Simulation summary

hexagonal InGaO3 (P63/mmc) by DFT-PBE → directionally averaged hole effective mass (harmonic mean) 1.598 m_e
rhombohedral ordered In0.2Ga0.8P (R3m), at 1.5 GPa by DFT-PBE → directionally averaged hole effective mass (harmonic mean) 0.236 m_e
O3-sodium cobalt oxide, at 5 GPa by SCAN → directionally averaged hole effective mass (harmonic mean) 3.653 m_e
cubic tungstia, +1% biaxial strain in the (001) plane, other dimensions held by DFT-PBE (remark: doubtful) → directionally averaged hole effective mass (harmonic mean) 1.786 m_e
orthorhombic CaMgAsBr (Pmm2), at 1 GPa by DFT-PBE (remark: doubtful) → directionally averaged hole effective mass (harmonic mean) 1.954 m_e
rhombohedral PbGe4Se3Te2 (R3m) by DFT-PBEsol → directionally averaged hole effective mass (harmonic mean) 0.128 m_e
monoclinic ZrCl4 (zirconium chloride) (P2/c), +3.6% shear strain between [001] and [010] by PBE+D3(BJ) (remark: doubtful) → directionally averaged hole effective mass (harmonic mean) 1.872 m_e
delafossite ScCuO2 (R-3m), at 3 GPa by DFT-PBEsol (remark: doubtful) → directionally averaged hole effective mass (harmonic mean) 0.869 m_e